{"compound": "GaAl4As5", "space_group": "I-4m2", "system": "(100) surface, 6.0 Å film", "method": "vdW-DF3-opt2", "remark": "doubtful: it includes the strain energy of another functional's geometry", "surface energy [J/m²]": 0.91}